First-principles data

| formula | symmetry | method | result |
|---|---|---|---|
| D022 NbAl<sub>3</sub> | I4/mmm | r²SCAN+rVV10 | net magnetic moment μ 0.00 μB per atom |
| Cr<sub>47</sub>SiC<sub>48</sub> | P-62m | PBEsol | theoretical density 6.54 g/cm³; energy relative to competing phases 76 meV/atom; DOS(E<sub>F</sub>) 0.37 per eV per atom |
| AlTi2V2N3 | P63/mmc | r²SCAN | ΔE<sub>f</sub> -1.43 eV atom⁻¹ |
| Tl<sub>16</sub>Hg<sub>7</sub>OsTe<sub>16</sub> | P1 | r²SCAN+rVV10 | theoretical density 8.77 g/cm³; energy relative to competing phases 100 meV/atom; cohesive energy E<sub>c</sub> 2.47 eV atom⁻¹; DOS(E<sub>F</sub>) 0.00 per eV per atom |